Calculated properties

Within HSE06-D3(BJ)//r2SCAN+rVV10 with a CCSD(T) cluster correction, the etch step (*O)Si(OH)3 + H2O(g) + H2O(g) → *OH + H2O(g) + Si(OH)4(g) (H2O breaking the last Si-O back bond, with a second H2O as the proton's relay; once the site has reacted with 2 H2O) on α-quartz SiO$_2$(10$\bar{1}$0) at 7.6 vicinal silanol groups/nm² (supercell cross-section 1.31 nm²) (remark: not checked against measurements; a better way to the gas may need less; other bonds change too) is found to have a combined desorption energy of the two volatile products of 1.69 eV.